Calculated properties

* orthorhombic antipolar Hf0.5Zr0.5O2 (space group No. 61, Pbca) containing barium on 3.12% of its cation sites and charge-balancing oxygen vacancies on 1.56% of its O sites, epitaxially strained to the (111) plane of the polar phase at +2% biaxial strain, in its own lowest-energy orientation, single Zr16Hf15BaO63 SQS: PBEsol (remark: not checked against measurements) minimum pseudocubic lattice parameter 5.074 Å, intermediate edge length of the pseudocubic cell 5.128 Å, maximum pseudocubic lattice parameter 5.301 Å
* reaction Rh(cod)(Cp)* → Rh(Cp)* + cod* on Rh(211) precovered with 7.3 CO per nm², 1.78 nm² cell, cod: 1,5-cyclooctadiene: rev-vdW-DF2 (remark: this method missed its lab check on clean surfaces' barriers; the barrier may be far too high, as the path may not begin at the reactant's lowest pose; DFT didn't follow the whole path; the clean surface's value is doubtful) change in transition-state energy from the clean surface, with both energies relative to the gas 1.84 eV
* stibnite Sb2S3, Sc dopant on a Sb site (Sc_Sb), at the 4c position, 5 × S at ⟨d⟩ = 2.70 Å: r2SCAN+rVV10 with HSE06 band edges (remark: a further charge may be stable) highest thermodynamically stable charge state 2 e, minimum stable charge q_min -2 e
* Co atom dissolved interstitially in amorphous Y2Si2O7, charge state 0, averaged over the lowest-energy site in each cell: PBEsol on r2SCAN geometries (remark: not checked against measurements; a learned potential made the glass; the glass settled further in some cells) solution energy relative to bulk Co 2.86 eV, E_sol vs. isolated Co atom -2.96 eV
* MeCpH adsorbed on Si-terminated HfSi(210) (axes b < c < a), MeCpH: 1-methylcyclopentadiene: rev-vdW-DF2 (remark: this method missed its lab check) adsorption energy E_ads (negative = bound) -1.25 eV, energy of formation from CH4(g) and H2(g) 5.22 eV
* the reaction CH3OH* → CH3O* + H* on Ir(111) precovered with 2.9 PF3 per nm², 1.03 nm² cell: RPBE//rev-vdW-DF2 (remark: any barrier to entering the layer is left out) transition-state energy relative to the gas-phase reactant 1.06 eV
* zinc-blende SiGe, B-P pair (B_Ge–P_Ge), an ordered alloy, charge 0, Cs symmetry, local vibrational mode: the 6th highest of 10, mostly of atoms other than the defect's B and P, in a phonon gap: r2SCAN (remark: its lab check passed, but had no case like this) harmonic frequency ω 326 1/cm, ω_harm (²⁸Si → ³⁰Si at one Si 2.10 Å from defect B) 322 1/cm
* Ru at the coincidence interface of Mo(110) with Si-terminated 3C-SiC(111), one solute atom per 0.84 nm², matched at 6:5 surface cells, rotated by 19.5°, SiC strained by 2.3% and 0.2%: RPBE (remark: the same calculation in r2SCAN missed its lab check; an idealized interface, with no sites tried inside the SiC) solute-induced change in the work of separation per solute atom in the Rice-Wang model, solute on the Mo side after fracture (negative = embrittling) -0.21 eV
* amorphous Ga-Zn oxide (Ga:Zn = 1:2), O atom (bonded to 1 Ga and 3 Zn; 3.26 Å from the defect) at interstitial H (charge +1; as a hydroxyl; nearest metals Zn at 2.3 Å, Zn at 2.4 Å, Ga at 2.6 Å, Zn at 2.7 Å and Zn at 3.1 Å): r2SCAN (remark: not checked against measurements; a learned potential made the glass; includes a lasting rearrangement of the glass; without the cell's charged background, about 0.2 eV higher per unit of positive charge; with the core hole its sign may differ) O 1s BE shift (initial state only) vs. mean O BE of the defect-free film 0.48 eV, ΔEB(O 1s, initial state) with respect to the same site in the defect-free cell 0.37 eV
* initially bare Ge(100), with buckled dimers (p(2×2)), then modified (added HF: 1.6 per nm²), recoil ejection of GeF from the surface, kick along the outward normal to the group GeF as a whole, which has 3 Ge-Ge bonds to the surface and whose Ge lies 1.68 Å below the highest atom, 1.28 nm² cell at 0 K: RPBE on r2SCAN geometries (remark: the same calculation in r2SCAN missed its lab check on differences between elements' cohesive energies) neutral GeF removal energy at frozen geometry 3.94 eV
* step CH3OH* → CH2OH* + H* on p-cymene-precovered Ru(10-15) (0.6 p-cymene/nm²), 1.69 nm² cell, cymene: p-cymene: rev-vdW-DF2 (remark: not checked against measurements; the search may have missed a lower arrangement of the layer) ΔE of reaction with adsorbates at infinite separation -0.60 eV
* the aqueous cleavage of the Ta-O bond of TaO(OH)2-OTaO(OH)2 (a cluster model of Ta2O5) by H3PO4, 1 further explicit water, etchant at 1 mol/L, a path on which the metal first binds the new group: ωB97M-V/SMD//B3LYP-D4 (remark: this method missed its lab check; includes the metal's uptake of water; the metal may hold too few waters; forms with a further bridge, which can be much lower, were left out) electronic energy ΔE of the product complex referenced to the free reactants -113.4 kJ mol⁻¹
* the aqueous oxidation of the Ge-Si bond of GeH3-SiH3 (a cluster model of SiGe) by H2O2 with F⁻, 3 further explicit waters, etchant at 1 mol/L, its parts already together, multistep oxidation: ωB97M-V/SMD//B3LYP-D4 (remark: this method missed its lab check; ωB97M-V's barriers for Ge and SiGe are far above those from measured etch rates) ΔE‡_elec(gas) contribution to ΔG‡ (25 °C) -1.5 kJ mol⁻¹, continuum solvation component of the Gibbs free energy barrier at 25 °C 60.7 kJ mol⁻¹, ZPE contribution to ΔG‡ at 25 °C -5.0 kJ mol⁻¹, thermal enthalpy contribution to the Gibbs free energy of activation at 25 °C 4.4 kJ mol⁻¹, −TΔS contribution to ΔG‡ at 25 °C 37.9 kJ mol⁻¹
* S_O near the amorphous HfO2/MoS2 monolayer heterointerface, 5.5 Å into the amorphous HfO2 from interface 2, at a site bonded to 3 Hf, Fermi level at the VBM of monolayer MoS2, against orthorhombic S8 and O2 molecules: r2SCAN+rVV10 (remark: one site in one model; not converged with the cell's size; its depth differs with its charge; not checked against measurements) defect formation energy in charge state +4 0.34 eV, defect formation energy in charge state +2 1.92 eV
* InGaAs2, struck In lattice atom, CuAu-ordered ZB, knock-on atom with 4 As neighbours, 144-atom box at 0 K, near-[-1-1-1] recoil (≈3° off), 67° off the nearest bond, undeflected path passing 2.1 Å from the As atom 4.3 Å ahead, single 9.09 eV recoil run: r2SCAN molecular dynamics (remark: may be off, as a trajectory didn't conserve energy well) time of maximum potential energy 225.7 fs, distance of the primary knock-on atom (PKA) from its initial position when the potential energy is highest 3.96 Å, d_min(As–As) reached in the cell 3.21 Å, minimum As–Ga pair separation r_min attained in the simulation box 2.29 Å, minimum As–In pair separation r_min attained in the simulation box 2.44 Å, d_min(Ga–Ga) reached in the cell 3.56 Å
* a single Ag adatom at an A step (with a square microfacet) of Au(111): r2SCAN+rVV10 adsorption energy difference between the foot of the step and the terrace (step minus terrace, negative if the step is favored) -0.665 eV
* a-In–Ga–Zn–O with cation ratio In:Ga:Zn = 10:1:1, In atom (bonded to 5 O; 2.83 Å from the defect) at interstitial H (charge -1; as a hydroxyl; nearest metals In at 2.7 Å, In at 2.8 Å, In at 2.8 Å, In at 3.0 Å and In at 3.0 Å): r2SCAN (remark: not checked against measurements; a learned potential made the glass; metals trap two of the electrons, and in HSE06 such forms are almost never as stable as charge +1; includes a lasting rearrangement of the glass; without the cell's charged background, about 0.2 eV higher per unit of positive charge; with the core hole its sign may differ) In 1s BE shift (initial state only) vs. mean In BE of the defect-free film -0.45 eV, ΔEB(In 1s, initial state) with respect to the same site in the defect-free cell -0.05 eV
* amorphous phase of Nb2O5, reaction Nb-O + NH3 → Nb-NH2 + H-O of one molecule with one Nb-O bond, attack on the Nb of an NbO5 unit at one 1.84 Å bond chosen for a low saddle point, leaving O shared by 2 Nb with a bridging angle of 132°: r2SCAN+rVV10 (remark: not checked against measurements; a learned potential made the glass; other bonds change too; the search is unsure in glasses with a metal) energy of the unreacted molecule adjacent to the bond vs. the isolated molecule and guest-free glass -1.47 eV
* (001) surface of SnF4, reaction Sn(tfac)3* + F* + Htfac(g) → Sn(tfac)4* + HF(g) (tfac = trifluoroacetylacetonate) at a top Sn atom (originally bonded to 6 F), 1.65 nm² surface cell: ωB97M-V//r2SCAN+rVV10 (remark: not checked against measurements; a state is an ion pair, not a neutral adsorbed molecule; a state may be metastable; crowded by its periodic images) reaction energy of ligand uptake 0.02 eV
* rutile GeO2 (P42/mnm), Sr on Ge's site: r2SCAN nearest-neighbour Sr–O distance, charge state -1 2.15 Å, off-center distance of the Sr dopant, charge state -1 0.45 Å, nearest-neighbour Sr–O distance, charge state -2 2.16 Å, off-center distance of the Sr dopant, charge state -2 0.40 Å
* aqueous-phase hydrolysis of the Sc-N linkage by H3O⁺ in the ScF2(H2O)-NHSc(OH)2(H2O) cluster representing ScN, 3 additional explicit water molecules, 1 M etchant, hydrolysis: ωB97M-V/SMD//B3LYP-D4 (remark: this method missed its lab check; the metal has fewer neighbors than in many solids, so may react far more easily than its film; the metal may hold too few waters; ωB97M-V's barriers on metals are below measured ones; forms with a further bridge, which can be much lower, were left out) effective activation Gibbs energy at 25 °C (maximum rise above the lowest preceding minimum, reactants included) 60.5 kJ mol⁻¹, log10 of the pseudo-first-order Eyring rate constant per bond in s⁻¹ at 25 °C and 1 mol/L etchant 2.2
* GaP (F-43m), struck Ga lattice atom, 35.7 eV PKA bonded to 4 P, 144-atom supercell, 0 K, recoil along [1 1 0.17], 28° from the direction to a bonded neighbor, impact parameter 0.5 Å relative to the Ga atom 3.8 Å ahead, single trajectory: HSE06 on r2SCAN geometries (remark: not checked against measurements; the atoms were still rearranging at a trajectory's end) stored defect energy after relaxation 7.69 eV
* a-In–Ga–Zn–O with cation ratio In:Ga:Zn = 2:3:1, Ga atom (bonded to 5 O; 3.21 Å from the defect) at an O vacancy holding two H (charge 0; as two H on metals; the missing O was bonded to 1 In and 2 Ga; nearest metals Ga at 1.8 Å, In at 2.2 Å, Ga at 2.4 Å, Ga at 3.4 Å and Ga at 3.8 Å): r2SCAN (remark: such values missed their lab check; a learned potential made the glass) C_Q(⁷¹Ga) 18.1 MHz, EFG tensor asymmetry 0.27
* CH3F* → CH3* + F* on Al/Cu-terminated η2-CuAl(001) (axes b < c < a): r2SCAN+rVV10//rev-vdW-DF2 (remark: the same calculation in rev-vdW-DF2 missed its lab check) forward activation barrier from the adsorbed reactant 0.44 eV, transition-state energy relative to the gas-phase reactant -0.02 eV